DFT results

[PBE+D3(BJ)] WSSe (R3m), sheet, 2 layers (remark: doubtful): E_vac − E_CBM = 4.68 eV